DFT results

Task: estimate the r2SCAN+rVV10 result for the (1 0 2) surface plane of lanthanum copper oxytelluride [P4/nmm].
Answer: surface energy γ 0.65 J/m2

Task: estimate the HSE06 result for CrP2O7 [P21].
Answer: calculated energy gap 2.11 eV

Q: What does HSE06 give for BiCd4O(BO3)3 [Cm]?
A: The net magnetic moment μ is 0.00 μB per atom.

Task: estimate the r2SCAN result for the (0 0 1) surface plane of Sr2CuGa [Amm2].
Answer: surface energy γ 0.42 J/m2